Calculated properties

Mo5Si3 thermal ALD with alternating Mo(CO)6 and SiH4 pulses, Mo(CO)6 first, on Si-terminated Mo5Si3(110) (doses: 10 Pa for 2 s then 100 Pa for 10 s, with 5 s purges) was studied in a mean-field microkinetic model on rev-vdW-DF2 (worse than guessing on published processes) (remark: this model missed its lab check; growth from the precursor alone may be false; the model has no sink for the precursor's carbon, so any that stays limits growth; no growth of Mo5Si3; that may be false, as this functional puts deposition too far uphill), where its net number of Mo atoms deposited per unit area per cycle at 300 °C equals 0.046 atoms/nm², its net number of Si atoms deposited per unit area per cycle at 300 °C equals 0.093 atoms/nm², its net number of Mo atoms deposited per unit area per cycle at 400 °C equals 0.11 atoms/nm² and its net number of Si atoms deposited per unit area per cycle at 400 °C equals 0.22 atoms/nm².
thermal ALD of MoSi2 on Si-terminated hexagonal MoSi2(10-11) from Mo(N(CH3)2)4, then SiH3N(CH3)2 (doses: 10 Pa for 2 s then 100 Pa for 10 s, with 5 s purges) was studied in a mean-field microkinetic model on rev-vdW-DF2 (worse than guessing on published processes) (remark: this model missed its lab check; growth from the precursor alone may be false; the model has no sink for the precursor's carbon, so any that stays limits growth; saturation is unsure, as dense layers rebuild the surface; unlimited, CVD-like growth from an endless supply of gas, off the film's composition, with solid MoC favoured), where its net number of Mo atoms deposited per unit area per cycle at 200 °C equals 95 atoms/nm² and its net number of Si atoms deposited per unit area per cycle at 200 °C equals 20 atoms/nm².